Calculated properties

Compound  Space group  Method  Formation energy per atom [eV atom⁻¹]
Mg2Ba4B3C9O15N9  R3  HSE06  -1.6
ZnCu2SiTe3S  Cm  HSE06  -0.4